{"formula": "Mg2Sc3CrS8", "sg": "No. 166", "xc": "r²SCAN", "magnetic moment [μ_B/atom]": 0.00}
{"formula": "4H-ZnS", "xc": "r²SCAN", "magnetic moment [μ_B/atom]": 0.00}
{"formula": "cubic RuO4", "xc": "r2SCAN+rVV10", "magnetic moment [μ_B/atom]": 0.00}
{"formula": "Y6SbP4", "sg": "Cmcm", "xc": "r²SCAN", "remark": "the magnetic order is undecided", "magnetic moment [μ_B/atom]": 0.06}